Simulation summary

According to DFT-r2SCAN, rhombohedral Pb₃MgSe₂Te₂ (#160) (ε_biax = -1% in the (10-10) plane) has a volume of 29.6 Å³/atom.